{"compound": "monoclinic hafnium(IV) oxide", "system": "N_O, on the O site with 4 Hf neighbours at a mean 2.20 Å, net spin 1 μB at charge 0 and 0 μB at charge -1, in a metastable form at charge 0", "method": "DD-r²SCAN", "remark": "one charge is never the lowest (negative U)", "(0/−) level relative to the valence band maximum [eV]": 1.99, "(0/−) level's depth below the conduction band minimum [eV]": 4.59}
{"compound": "Pt_N defect in a freestanding h-BN monolayer", "method": "r²SCAN+rVV10 + SOC", "remark": "such values missed their lab check", "(+/0) level relative to the valence band maximum [eV]": 1.39, "vacuum-aligned ε(+1/0) [eV]": -4.65, "(0/−) level relative to the valence band maximum [eV]": 4.53, "vacuum-aligned ε(0/-1) [eV]": -1.51}
{"compound": "beta-gallium sesquioxide", "system": "Ca_Ga, in its lowest form at each charge", "method": "HSEsol", "remark": "not checked against measurements", "(+/0) level relative to the valence band maximum [eV]": 0.48, "pressure coefficient of the (+1/0) charge transition level with respect to the valence band edge [meV/GPa]": 1, "pressure derivative of the (+1/0) level depth below the conduction-band minimum [meV/GPa]": 44}
{"compound": "zinc-blende aluminium antimonide", "system": "Cl_i", "method": "DFT-HSE06", "remark": "a lower state may be missing; not converged with the cell's size; spin-orbit coupling matters here, and is left out; this method missed its lab check", "(+/−) level relative to the valence band maximum [eV]": 0.49, "(+/−) level's depth below the conduction band minimum [eV]": 1.26}
{"compound": "elemental silicon-I", "system": "nearest-neighbor Al_Si–Al_Si pair, in its lowest form at each charge", "method": "DD-r²SCAN", "(0/−) level relative to the valence band maximum [eV]": 0.40, "pressure coefficient of the (0/-1) charge transition level with respect to the valence band edge [meV/GPa]": -5, "pressure derivative of the (0/-1) level depth below the conduction-band minimum [meV/GPa]": -12}
{"compound": "ordered Hf0.5Zr0.5O2", "space_group": "Pc", "system": "N_O, an ordered alloy, in its lowest form at each charge", "method": "DD-r²SCAN", "remark": "its two charges lie on unlike sites or axes; not checked against measurements", "(+/−) level relative to the valence band maximum [eV]": 2.16, "pressure coefficient of the (+1/-1) charge transition level with respect to the valence band edge [meV/GPa]": -6, "pressure derivative of the (+1/-1) level depth below the conduction-band minimum [meV/GPa]": 19}
{"compound": "β-trisilicon tetranitride", "system": "N_Si, net spin 0 μB at charge -3 and 1 μB at charge -4, in a metastable form at charge -3", "method": "DD-r²SCAN", "remark": "one charge is never the lowest (negative U); the same atoms are lower as another defect; an unsure charge correction", "(3−/4−) level relative to the valence band maximum [eV]": 4.63, "(3−/4−) level's depth below the conduction band minimum [eV]": 2.32}
{"compound": "4H-SiC", "space_group": "P63mc", "system": "interstitial B", "method": "DD-RSH-CAM", "remark": "a lower state may be missing; this method missed its lab check", "(3+/2+) level relative to the valence band maximum [eV]": 1.15, "(3+/2+) level's depth below the conduction band minimum [eV]": 2.19, "(2+/+) level relative to the valence band maximum [eV]": 1.56, "(2+/+) level's depth below the conduction band minimum [eV]": 1.77, "(+/−) level relative to the valence band maximum [eV]": 2.76, "(+/−) level's depth below the conduction band minimum [eV]": 0.58}
{"compound": "P_ad on free-standing ML 2H-WSe2", "method": "r²SCAN+rVV10", "remark": "the same atoms are lower as another defect; such values missed their lab check", "(+/0) level relative to the valence band maximum [eV]": 0.05, "(+/0) level's depth below the conduction band minimum [eV]": 1.66, "vacuum-aligned ε(+1/0) [eV]": -5.30, "(0/−) level relative to the valence band maximum [eV]": 1.48, "(0/−) level's depth below the conduction band minimum [eV]": 0.22, "vacuum-aligned ε(0/-1) [eV]": -3.86}
{"compound": "magnesium monoxide (MgO)", "space_group": "Fm-3m", "system": "Sn_Mg", "method": "DD-RSH-CAM", "remark": "the host's gap may be too wide", "(2+/0) level relative to the valence band maximum [eV]": 6.06, "(2+/0) level's depth below the conduction band minimum [eV]": 2.47}
{"compound": "m-zirconium(IV) oxide", "system": "Rh_Zr", "method": "G0W0 from r²SCAN + r²SCAN relaxation energies", "remark": "less sure for a partly filled d or f shell; the host's gap may be too narrow; not converged with the cell's size; not checked against measurements", "(0/−) level relative to the valence band maximum [eV]": 2.00, "(−/3−) level relative to the valence band maximum [eV]": 4.19}
{"compound": "2H-moly disulfide", "system": "Ni_i", "method": "r²SCAN+rVV10 with HSE06 band edges", "remark": "a lower state may be missing; less sure for a partly filled d or f shell", "(+/0) level relative to the valence band maximum [eV]": 0.19, "(+/0) level's depth below the conduction band minimum [eV]": 1.29}